Relaxed structures from a DFT study of randomly placed Ni atoms on Al sites in Ni3Al (Pm-3m); 12.0 per 100 lattice sites, or 48% of the Al sites, begun with parallel moments

They can include metastable forms, forms that only their symmetry keeps from distorting, and reference structures, such as a clean host or a free molecule. Many lattices were held, and may come from another functional. Learned potentials proposed many of the starting structures, and made any amorphous part.

A periodic cell (27 Al and 181 Ni atoms, net moment 69.1 μB), relaxed in PBEsol with the lattice free:
208
Lattice="-0.0009 -10.4718 -6.9826 0.0006 -6.981 10.4737 -13.9458 -0.0004 -0.0011" pbc="T T T"
Al -6.949 -10.474 -6.968
Ni -0.028 -10.468 -6.967
Ni -10.466 -8.752 -5.252
Ni -12.228 -10.474 -5.236
Ni -8.724 -10.478 -5.246
Ni -5.201 -10.47 -5.219
Ni -1.744 -10.465 -5.216
Ni -6.962 -8.712 -5.224
Ni -3.482 -8.712 -5.217
Ni -0.011 -8.739 -5.221
Ni -12.245 -12.218 -3.488
Ni -8.696 -12.235 -3.489
Ni -5.213 -12.217 -3.495
Ni -1.739 -12.203 -3.491
Al -10.457 -10.471 -3.478
Al -6.969 -10.472 -3.499
Ni -3.485 -10.471 -3.488
Ni -0.015 -10.46 -3.478
Ni -12.237 -8.729 -3.491
Ni -8.701 -8.713 -3.494
Ni -5.209 -8.712 -3.489
Ni -1.747 -8.724 -3.486
Al -10.469 -6.995 -3.5
Ni -6.962 -6.982 -3.485
Ni -3.472 -6.983 -3.47
Ni -0.011 -6.987 -3.495
Ni -5.218 -5.264 -3.485
Ni -1.747 -5.256 -3.489
Ni -8.713 -5.243 -3.489
Ni -10.466 -12.224 -1.75
Ni -0.018 -12.221 -1.769
Ni -12.231 -10.471 -1.757
Ni -1.76 -10.469 -1.753
Ni -6.96 -8.721 -1.751
Ni -0.013 -8.708 -1.756
Ni -5.209 -6.98 -1.753
Ni -6.961 -5.252 -1.757
Ni -0.009 -5.262 -1.752
Ni -12.195 -3.487 -1.763
Ni -8.737 -3.487 -1.763
Ni -6.957 -12.214 -1.745
Ni -3.483 -12.202 -1.739
Ni -8.696 -10.47 -1.735
Ni -5.205 -10.468 -1.742
Ni -10.465 -8.712 -1.733
Ni -3.484 -8.728 -1.746
Ni -12.228 -6.982 -1.744
Ni -8.708 -6.984 -1.748
Ni -1.75 -6.978 -1.748
Ni -10.466 -5.243 -1.749
Ni -3.481 -5.241 -1.733
Ni -5.204 -3.489 -1.729
Ni -1.757 -3.488 -1.73
Al -10.457 -13.967 -0.008
Al -6.963 -13.963 0.009
Ni -3.492 -13.973 -0.032
Al -0.011 -13.972 0.005
Ni -12.218 -12.224 -0.003
Ni -8.694 -12.199 -0.004
Ni -5.205 -12.199 -0.005
Ni -1.775 -12.22 -0.004
Al -10.472 -10.472 -0.003
Ni -6.95 -10.462 -0.022
Ni -3.478 -10.458 0.007
Al -0.013 -10.467 -0.006
Ni -12.221 -8.692 -0.007
Ni -8.703 -8.723 -0.006
Ni -5.207 -8.736 0
Ni -1.764 -8.711 0.001
Ni -10.459 -6.981 -0.022
Al -6.949 -6.974 0.013
Ni -3.494 -6.991 -0.019
Ni -0.033 -6.982 -0.004
Ni -12.213 -5.269 -0.008
Ni -8.729 -5.25 -0.002
Ni -5.194 -5.23 0.001
Ni -1.757 -5.25 -0.004
Al -13.937 -3.498 -0.011
Al -10.473 -3.488 0.013
Al -6.984 -3.492 -0.018
Ni -3.466 -3.488 0.018
Ni -5.205 -1.759 -0.001
Ni -12.219 -1.715 0.003
Ni -8.731 -1.728 -0.002
Ni -1.739 -1.737 0.004
Ni -10.465 -15.737 1.745
Ni -6.963 -15.735 1.727
Ni -3.485 -15.698 1.727
Ni -0.011 -15.738 1.747
Ni -12.205 -13.968 1.748
Ni -8.713 -13.964 1.743
Ni -5.196 -13.965 1.732
Ni -1.78 -13.97 1.736
Ni -10.463 -12.211 1.742
Ni -6.958 -12.186 1.74
Ni -3.485 -12.233 1.728
Ni -0.015 -12.222 1.743
Ni -12.221 -10.464 1.738
Ni -8.683 -10.464 1.737
Ni -5.226 -10.47 1.735
Ni -1.763 -10.469 1.735
Ni -6.957 -8.752 1.742
Ni -10.463 -8.703 1.72
Ni -3.484 -8.707 1.739
Ni -0.016 -8.696 1.743
Ni -12.22 -6.984 1.727
Ni -8.719 -6.98 1.727
Ni -5.196 -6.977 1.745
Ni -1.758 -6.982 1.741
Ni -10.468 -5.256 1.731
Ni -3.479 -5.251 1.731
Ni -0.01 -5.262 1.75
Ni -5.214 -3.491 1.742
Ni -1.738 -3.496 1.745
Ni -10.471 -1.729 1.741
Ni -3.476 -1.742 1.747
Ni -6.962 -5.217 1.756
Ni -12.238 -3.496 1.761
Ni -8.705 -3.491 1.756
Ni -6.959 -1.764 1.756
Ni -0.011 -1.728 1.761
Al -3.485 -17.444 3.485
Ni -12.214 -15.743 3.493
Ni -8.726 -15.733 3.488
Ni -5.204 -15.689 3.489
Ni -1.753 -15.704 3.495
Al -10.458 -13.957 3.501
Al -6.971 -13.971 3.475
Ni -3.485 -13.97 3.498
Al -0.005 -13.969 3.485
Ni -12.21 -12.21 3.49
Ni -8.692 -12.192 3.49
Ni -5.218 -12.225 3.49
Ni -1.768 -12.24 3.49
Al -10.464 -10.456 3.478
Ni -6.955 -10.471 3.503
Al -3.483 -10.469 3.49
Al -0.013 -10.47 3.496
Ni -12.223 -8.706 3.487
Ni -8.696 -8.741 3.487
Ni -5.221 -8.72 3.493
Ni -1.749 -8.693 3.493
Al -10.454 -6.983 3.494
Al -6.974 -6.984 3.481
Ni -3.486 -6.967 3.494
Ni -0.002 -6.985 3.49
Ni -1.735 -5.263 3.487
Ni -12.241 -5.249 3.485
Ni -8.698 -5.224 3.49
Ni -5.217 -5.245 3.493
Al -10.469 -3.498 3.485
Ni -6.938 -3.492 3.505
Al -3.476 -3.5 3.492
Ni -0.037 -3.501 3.485
Ni -12.224 -13.967 5.246
Ni -8.702 -13.966 5.245
Ni -6.961 -12.221 5.244
Ni -3.484 -12.249 5.242
Ni -8.71 -10.467 5.246
Ni -5.23 -10.472 5.228
Ni -1.751 -10.466 5.237
Ni -6.964 -8.722 5.244
Ni -3.482 -8.694 5.239
Ni -0.007 -8.695 5.24
Ni -12.217 -6.981 5.245
Ni -5.212 -6.983 5.25
Ni -1.745 -6.983 5.24
Ni -3.481 -5.261 5.249
Ni -0.009 -5.258 5.224
Ni -10.464 -5.249 5.246
Ni -6.963 -5.243 5.241
Ni -12.236 -3.499 5.214
Ni -8.692 -3.493 5.226
Ni -5.212 -3.494 5.241
Ni -1.749 -3.501 5.234
Ni -5.211 -13.963 5.253
Ni -1.755 -13.964 5.254
Ni -10.461 -12.198 5.252
Ni -0.011 -12.229 5.254
Ni -12.197 -10.461 5.256
Ni -10.461 -8.72 5.264
Ni -8.715 -6.982 5.26
Ni -12.213 -12.219 6.978
Ni -10.454 -10.471 6.987
Al -6.955 -10.469 6.995
Al -3.488 -10.475 6.972
Al -0.014 -10.459 6.991
Ni -12.2 -8.706 6.983
Ni -8.728 -8.71 6.985
Ni -5.215 -8.699 6.985
Ni -1.745 -8.697 6.985
Ni -10.47 -6.979 6.985
Ni -6.968 -6.984 6.966
Ni -3.473 -6.984 7.001
Ni -0.004 -6.973 6.976
Ni -12.213 -5.261 6.981
Ni -8.715 -5.265 6.982
Ni -5.209 -5.257 6.979
Ni -1.755 -5.254 6.98
Ni -10.467 -8.712 8.715
Ni -6.964 -8.706 8.714
Ni -3.478 -8.727 8.73
Ni -0.005 -8.693 8.73
Ni -12.217 -6.978 8.729
Ni -8.723 -6.985 8.714
Ni -5.219 -6.984 8.704
Ni -1.733 -6.978 8.722
Ni -10.468 -6.991 10.461

A periodic cell (27 Al and 181 Ni atoms, net moment 68 μB), relaxed in PBEsol with the lattice free:
208
Lattice="-10.4583 -6.976 -3.4886 -6.9714 3.489 10.4613 -3.4872 10.4641 -6.9743" pbc="T T T"
Ni -12.191 3.48 -8.693
Ni -10.453 5.242 -8.701
Ni -12.185 -1.733 -6.97
Ni -12.184 1.75 -6.977
Ni -13.939 3.479 -6.982
Ni -10.436 3.485 -6.997
Ni -12.178 5.217 -6.98
Ni -8.716 5.237 -6.974
Ni -10.455 6.976 -6.97
Ni -6.992 6.977 -6.975
Ni -5.263 8.716 -6.968
Ni -10.444 -1.747 -5.256
Ni -12.187 0.007 -5.267
Ni -13.934 1.751 -5.274
Ni -15.689 3.479 -5.274
Ni -12.172 3.49 -5.253
Ni -13.94 5.207 -5.262
Ni -8.693 -0.004 -5.243
Ni -10.443 1.757 -5.248
Ni -8.726 3.493 -5.245
Ni -10.456 5.233 -5.241
Ni -6.986 5.252 -5.24
Ni -12.176 6.973 -5.244
Ni -8.729 6.976 -5.236
Ni -5.255 6.978 -5.217
Ni -6.984 8.713 -5.234
Ni -3.485 8.717 -5.203
Ni -5.245 10.455 -5.224
Al -10.451 -3.486 -3.476
Ni -12.195 -1.734 -3.496
Ni -8.68 -1.746 -3.484
Al -13.937 0.012 -3.506
Al -10.45 -0.009 -3.501
Ni -6.989 0.007 -3.478
Ni -8.712 1.742 -3.491
Ni -5.264 1.72 -3.484
Ni -15.681 1.753 -3.501
Ni -12.174 1.762 -3.502
Al -13.941 3.49 -3.492
Ni -10.432 3.491 -3.495
Al -6.98 3.498 -3.493
Al -3.512 3.48 -3.476
Ni -15.687 5.221 -3.498
Ni -12.17 5.233 -3.499
Ni -8.74 5.25 -3.492
Ni -5.244 5.262 -3.49
Al -13.945 6.971 -3.511
Ni -10.458 6.995 -3.492
Ni -6.997 6.968 -3.494
Ni -3.476 6.985 -3.5
Ni -12.193 8.704 -3.495
Ni -8.722 8.704 -3.495
Ni -5.239 8.715 -3.498
Ni -6.993 10.443 -3.503
Ni -12.177 3.494 -1.761
Ni -1.729 3.492 -1.757
Ni -10.461 5.249 -1.754
Ni -6.984 5.25 -1.751
Ni -3.488 5.255 -1.772
Ni -8.735 6.982 -1.756
Ni -5.232 6.988 -1.783
Ni -6.978 8.716 -1.782
Ni -8.725 10.454 -1.753
Ni -6.978 12.18 -1.771
Ni -10.451 -5.256 -1.728
Ni -12.199 -3.482 -1.743
Ni -8.682 -3.49 -1.738
Ni -5.245 -3.486 -1.728
Ni -13.945 -1.717 -1.742
Ni -10.448 -1.725 -1.729
Ni -6.971 -1.747 -1.734
Ni -15.675 0.015 -1.737
Ni -12.196 0.007 -1.731
Ni -8.695 -0.002 -1.733
Ni -5.249 -0.002 -1.727
Ni -13.936 1.736 -1.736
Ni -10.453 1.739 -1.747
Ni -6.98 1.735 -1.73
Ni -3.496 1.728 -1.726
Ni -15.69 3.488 -1.727
Ni -8.723 3.494 -1.748
Ni -5.259 3.493 -1.731
Ni -17.428 5.205 -1.724
Ni -13.937 5.25 -1.734
Ni -15.677 6.97 -1.73
Ni -12.193 6.976 -1.737
Ni -13.947 8.701 -1.728
Ni -10.468 8.705 -1.734
Ni -12.207 -5.265 -0.013
Al -13.947 -3.484 -0.016
Al -10.453 -3.491 -0.007
Ni -12.203 -1.707 -0.008
Ni -8.698 -1.734 -0.004
Ni -5.232 -1.748 0.001
Ni -13.954 0.016 0.009
Ni -10.446 0.01 -0.014
Ni -6.961 -0.015 0.01
Ni -3.502 -0.004 0.004
Ni -15.685 1.75 0.002
Ni -12.2 1.719 -0.003
Ni -8.707 1.733 -0.005
Ni -5.245 1.735 -0.004
Ni -1.751 1.729 0.003
Ni -17.414 3.484 0.026
Al -13.925 3.491 -0.001
Al -10.47 3.493 0.008
Ni -6.993 3.49 -0.021
Al -3.483 3.501 -0.006
Ni -19.154 5.206 0.013
Ni -15.68 5.232 0.007
Ni -8.721 5.244 -0.002
Ni -5.246 5.239 -0.015
Ni -12.201 5.266 0.003
Al -20.904 6.965 0
Al -17.429 6.972 0.01
Ni -13.951 6.983 0.017
Ni -10.456 6.972 -0.004
Al -6.969 7.002 0
Ni -15.692 8.72 0.007
Ni -12.198 8.703 0.007
Ni -8.744 8.72 -0.001
Ni -10.462 10.446 0.003
Al -6.971 10.454 -0.011
Ni -8.729 12.179 0.003
Ni -12.206 -3.491 1.725
Ni -6.976 -1.758 1.726
Ni -13.943 -1.715 1.74
Ni -10.457 -1.725 1.717
Ni -12.211 0.001 1.73
Ni -8.712 -0.001 1.713
Ni -5.224 -0.004 1.726
Ni -10.459 1.724 1.729
Ni -6.974 1.744 1.711
Ni -3.49 1.718 1.735
Ni -8.703 3.489 1.725
Ni -5.245 3.495 1.718
Ni -6.975 5.228 1.722
Ni -10.464 5.254 1.739
Ni -12.219 6.981 1.748
Ni -8.732 6.986 1.734
Ni -10.467 8.719 1.731
Ni -10.461 12.183 1.743
Ni -15.676 0.005 1.757
Ni -13.939 1.732 1.75
Ni -17.423 1.76 1.766
Ni -19.152 3.49 1.768
Ni -15.683 3.489 1.759
Ni -12.216 3.489 1.76
Ni -17.415 5.219 1.764
Ni -13.941 5.25 1.757
Ni -15.673 6.978 1.76
Ni -13.952 8.711 1.762
Ni -6.968 8.741 1.761
Ni -12.213 10.46 1.753
Ni -8.719 10.456 1.751
Al -13.945 -3.502 3.489
Ni -15.674 -1.716 3.492
Ni -12.213 -1.734 3.483
Ni -17.41 0.017 3.482
Ni -13.941 0.004 3.484
Al -10.457 -0.008 3.496
Al -6.98 -0.003 3.471
Ni -15.673 1.744 3.488
Ni -12.227 1.738 3.486
Ni -8.713 1.739 3.485
Ni -5.222 1.725 3.476
Ni -17.407 3.499 3.504
Ni -13.958 3.481 3.469
Al -10.462 3.489 3.481
Al -6.963 3.489 3.497
Ni -15.674 5.234 3.489
Ni -12.232 5.237 3.492
Ni -8.715 5.237 3.493
Ni -5.218 5.254 3.484
Ni -13.961 6.979 3.508
Al -10.459 6.993 3.503
Al -6.977 6.975 3.486
Ni -12.236 8.725 3.5
Ni -8.7 8.742 3.505
Al -10.468 10.461 3.504
Ni -15.681 -3.497 5.236
Ni -17.42 -1.724 5.223
Ni -13.939 -1.724 5.233
Ni -15.664 0.002 5.225
Ni -12.228 -0.001 5.236
Ni -8.704 -0.009 5.249
Ni -13.942 1.744 5.229
Ni -10.466 1.743 5.233
Ni -6.971 1.722 5.246
Ni -12.24 3.485 5.225
Ni -8.712 3.486 5.237
Ni -5.223 3.484 5.235
Ni -13.949 5.222 5.218
Ni -10.472 5.231 5.236
Ni -12.228 6.98 5.223
Ni -6.969 5.252 5.256
Ni -8.706 6.983 5.259
Ni -10.466 8.74 5.261
Ni -15.662 -1.728 6.98
Ni -13.933 -0.005 6.981
Al -10.47 0.003 6.981
Ni -12.238 1.749 6.979
Ni -8.704 1.725 6.98
Al -10.46 3.482 6.976
Al -6.97 3.488 6.985
Ni -8.706 5.245 6.982
Ni -10.469 1.746 8.745
Ni -8.728 3.486 8.739

A periodic cell (27 Al and 181 Ni atoms, net moment 65.5 μB), relaxed in PBEsol with the lattice free:
208
Lattice="-3.4872 10.4677 0.0004 0.0015 0 -13.9414 -13.9391 -3.486 0.0014" pbc="T T T"
Ni -12.187 -1.755 -13.935
Ni -8.719 -1.73 -13.928
Al -13.948 -0.006 -13.936
Ni -10.461 0.007 -13.921
Ni -6.971 0.005 -13.923
Ni -3.483 0.018 -13.921
Ni -12.181 1.744 -13.931
Ni -8.713 1.748 -13.929
Ni -5.218 1.747 -13.932
Ni -1.756 1.737 -13.938
Al -13.955 3.476 -13.938
Ni -10.452 3.495 -13.923
Ni -6.959 3.474 -13.915
Ni -12.196 5.233 -13.93
Ni -8.699 5.207 -13.926
Ni -5.221 5.201 -13.93
Ni -1.771 5.21 -13.937
Ni -15.694 5.27 -13.935
Ni -13.933 6.982 -13.927
Al -10.434 6.985 -13.926
Al -6.959 6.973 -13.938
Al -3.501 6.985 -13.928
Ni -8.697 8.754 -13.928
Ni -5.229 8.761 -13.933
Ni -13.943 -1.755 -12.187
Ni -10.449 -1.747 -12.219
Ni -6.956 -1.726 -12.191
Ni -12.196 -0.005 -12.198
Ni -8.695 0.001 -12.208
Ni -5.235 0.011 -12.209
Ni -1.736 0.012 -12.21
Ni -13.949 1.73 -12.184
Ni -6.967 1.743 -12.199
Ni -10.453 1.753 -12.204
Ni -3.486 1.763 -12.204
Ni -15.695 3.493 -12.202
Ni -12.179 3.488 -12.196
Ni -8.709 3.487 -12.192
Ni -5.227 3.487 -12.192
Ni -1.756 3.484 -12.184
Ni -10.446 5.221 -12.187
Ni -6.964 5.222 -12.182
Ni -3.492 5.2 -12.194
Ni -13.948 5.253 -12.212
Ni -15.699 6.986 -12.208
Ni -12.188 6.98 -12.197
Ni -8.698 6.98 -12.17
Ni -5.243 6.98 -12.181
Ni -6.967 8.732 -12.196
Ni -3.496 8.761 -12.201
Ni -12.228 -1.75 -10.461
Ni -8.672 -1.742 -10.465
Ni -13.938 -0.003 -10.472
Al -10.444 -0.012 -10.462
Ni -6.949 0.009 -10.465
Al -3.488 0.013 -10.463
Ni -0.026 0 -10.455
Ni -12.197 1.744 -10.464
Ni -8.692 1.745 -10.463
Ni -5.24 1.759 -10.461
Ni -1.736 1.757 -10.46
Al -13.956 3.506 -10.46
Ni -10.443 3.48 -10.466
Ni -6.974 3.483 -10.468
Ni -3.497 3.475 -10.458
Ni -12.171 5.235 -10.464
Ni -8.706 5.233 -10.462
Ni -5.239 5.22 -10.46
Ni -1.748 5.205 -10.464
Ni -15.712 5.264 -10.46
Al -13.939 6.988 -10.455
Ni -10.451 6.976 -10.476
Al -3.484 6.975 -10.468
Ni -8.719 8.723 -10.463
Ni -5.23 8.733 -10.46
Ni -6.964 6.99 -10.449
Ni -13.952 -1.749 -8.732
Ni -10.455 -1.746 -8.721
Ni -12.221 -0.005 -8.742
Ni -8.676 -0.006 -8.726
Ni -5.24 0.002 -8.713
Ni -1.734 0.002 -8.708
Ni -13.95 1.738 -8.74
Ni -10.448 1.747 -8.74
Ni -6.963 1.737 -8.733
Ni -3.487 1.743 -8.718
Ni -15.708 3.499 -8.706
Ni -12.179 3.49 -8.739
Ni -8.704 3.486 -8.75
Ni -5.229 3.489 -8.743
Ni -1.75 3.487 -8.746
Ni -13.944 5.246 -8.718
Ni -10.445 5.24 -8.74
Ni -6.966 5.238 -8.749
Ni -3.488 5.226 -8.726
Ni -15.721 6.986 -8.717
Ni -12.16 6.982 -8.728
Ni -8.717 6.981 -8.742
Ni -5.226 6.982 -8.726
Ni -10.447 8.725 -8.731
Ni -6.969 8.731 -8.722
Ni -3.493 8.74 -8.711
Ni -12.229 -1.75 -6.975
Ni -8.68 -1.744 -6.984
Al -13.964 0.004 -6.974
Al -10.463 -0.004 -6.983
Ni -6.965 -0.005 -6.984
Ni -3.48 -0.01 -6.99
Ni -0.002 0.011 -6.97
Ni -12.207 1.738 -6.979
Ni -8.689 1.726 -6.985
Ni -5.224 1.718 -6.982
Ni -1.744 1.717 -6.974
Al -13.936 3.495 -6.975
Al -10.446 3.48 -6.976
Al -6.958 3.498 -6.984
Al -3.482 3.482 -6.973
Ni -15.718 5.244 -6.973
Ni -8.719 5.248 -6.986
Ni -5.206 5.248 -6.98
Ni -1.768 5.25 -6.976
Ni -12.172 5.254 -6.983
Al -13.945 6.984 -6.976
Ni -10.435 6.989 -6.995
Al -6.967 6.978 -6.975
Ni -3.502 6.993 -6.983
Ni -8.721 8.735 -6.981
Ni -5.214 8.739 -6.977
Ni -5.221 -0.006 -5.259
Ni -10.448 8.725 -5.253
Ni -13.953 -1.745 -5.21
Ni -10.462 -1.741 -5.233
Ni -12.226 0.002 -5.208
Ni -8.691 -0.002 -5.247
Ni -1.729 -0.003 -5.241
Ni -13.955 1.74 -5.207
Ni -10.452 1.734 -5.23
Ni -6.958 1.728 -5.246
Ni -3.484 1.729 -5.236
Ni -15.719 3.501 -5.224
Ni -12.199 3.494 -5.227
Ni -8.702 3.485 -5.235
Ni -5.207 3.481 -5.219
Ni -1.756 3.487 -5.199
Ni -13.948 5.247 -5.231
Ni -6.958 5.236 -5.229
Ni -3.488 5.241 -5.218
Ni -10.446 5.251 -5.243
Ni -15.723 6.99 -5.224
Ni -12.176 6.987 -5.246
Ni -8.721 6.981 -5.242
Ni -5.195 6.98 -5.226
Ni -6.962 8.739 -5.247
Ni -3.489 8.73 -5.227
Ni -12.228 -1.738 -3.478
Ni -8.704 -1.739 -3.474
Ni -13.953 0 -3.468
Al -10.447 -0.001 -3.477
Al -6.958 0.003 -3.476
Al -3.478 -0.005 -3.479
Ni -0.018 0.008 -3.485
Ni -12.215 1.733 -3.475
Ni -8.703 1.739 -3.474
Ni -5.208 1.748 -3.478
Ni -1.739 1.75 -3.482
Al -13.95 3.507 -3.474
Al -10.454 3.487 -3.483
Al -6.967 3.48 -3.479
Ni -3.486 3.473 -3.484
Ni -15.722 5.248 -3.479
Ni -12.198 5.246 -3.475
Ni -8.707 5.232 -3.476
Ni -5.198 5.226 -3.481
Ni -1.766 5.223 -3.48
Al -13.948 6.99 -3.485
Al -10.454 6.983 -3.465
Al -6.962 6.981 -3.485
Ni -3.483 6.975 -3.477
Ni -8.707 8.729 -3.476
Ni -5.2 8.727 -3.481
Ni -1.762 3.483 -1.753
Ni -13.944 -1.748 -1.748
Ni -10.455 -1.741 -1.704
Ni -6.959 -1.721 -1.707
Ni -12.199 0.002 -1.73
Ni -8.713 0.005 -1.697
Ni -5.219 0.004 -1.702
Ni -1.731 0.006 -1.723
Ni -13.956 1.73 -1.748
Ni -10.456 1.747 -1.702
Ni -6.965 1.743 -1.7
Ni -3.484 1.75 -1.724
Ni -15.715 3.494 -1.744
Ni -12.191 3.49 -1.717
Ni -8.709 3.485 -1.702
Ni -5.211 3.479 -1.725
Ni -10.449 5.219 -1.709
Ni -6.959 5.21 -1.719
Ni -3.492 5.213 -1.743
Ni -13.951 5.254 -1.716
Ni -15.701 6.99 -1.726
Ni -12.209 6.986 -1.706
Ni -8.698 6.981 -1.725
Ni -5.209 6.979 -1.747
Ni -6.961 8.742 -1.716
Ni -3.493 8.748 -1.74
Ni -13.94 -3.458 -0.001
Ni -3.477 3.479 0.002
